First-principles data

| Crystal | Symmetry | Case | Functional | Remark | Result |
|---|---|---|---|---|---|
| HfTe6VZr | Cm | nanosheet, 1 monolayer | PBE+D3(BJ) | - | density of states within about 0.2 eV of the Fermi level 0.551 states/eV per atom; spin polarisation near the Fermi level 55.50 %; largest spin moment on one atom 1.546 μB |
| Ni3Pd2(100) | C2/m | 3.7-Å-thick slab | PBEsol | - | density of states within about 0.2 eV of the Fermi level 1.766 states/eV per atom; spin polarisation near the Fermi level -75.29 %; largest spin moment on one atom 0.863 μB |
| alpha-Cl3Ti | R-3 | nanosheet, 1 monolayer | optB86b-vdW | - | density of states within about 0.2 eV of the Fermi level 0.693 states/eV per atom; spin polarisation near the Fermi level 99.95 %; largest spin moment on one atom 0.834 μB |
| Ag3Cd | Pnnm | - | PBEsol | - | density of states within about 0.2 eV of the Fermi level 0.269 states/eV per atom |
| NbS3SeW | Cm | - | LDA | - | density of states within about 0.2 eV of the Fermi level 0.458 states/eV per atom |
| Ti(001) | Fm-3m | 4.1-Å-thick slab | PBE | - | density of states within about 0.2 eV of the Fermi level 1.392 states/eV per atom |
| Ag | - | (111) thin film, thickness ~7 Å, Co replacing the outermost Ag atoms | PBE | doubtful | density of states within about 0.2 eV of the Fermi level 1.850 states/eV per atom |
| δ′-NbN | P63/mmc | - | LDA | - | density of states within about 0.2 eV of the Fermi level 0.212 states/eV per atom; mean Fermi velocity 4.526 10⁵ m/s |
| CuSn4 | Ccce | (110) surface, 5.6 Å film | PBE+D3 | doubtful | density of states within about 0.2 eV of the Fermi level 0.399 states/eV per atom |
| Si4TiW(110) | F222 | 6.1-Å-thick slab | rev-vdW-DF2 | - | density of states within about 0.2 eV of the Fermi level 0.631 states/eV per atom |
| AgCoSn2(010) | Pmn2_1 | 20.7-Å-thick slab | PBE | - | density of states within about 0.2 eV of the Fermi level 0.602 states/eV per atom |
| Nb | - | (110) thin film, thickness ~12 Å, Ni replacing the outermost Nb atoms | PBEsol | - | density of states within about 0.2 eV of the Fermi level 1.268 states/eV per atom |